Calculated properties

IrGa2BiO8 in No. 65
functional: DFT (r2SCAN)
quadrupole coupling size (Ga): 10.9 MHz
highest NQR line (Ga): 6.16 MHz

Pu2TeF4 in No. 166
functional: r²SCAN+U
field gradient Vzz (Te): 6.27 ×10²¹ V/m²
field gradient's asymmetry (Te): 0.00

FeAgF4 in No. 53
functional: hybrid DFT (HSE06)
computed least direct gap: 3.27 eV

Ir4InSe8 in No. 216
functional: DFT (r2SCAN)
reflectance (450 nm): 37 %
reflectance (550 nm): 37 %
reflectance (633 nm): 38 %
reflectance (650 nm): 39 %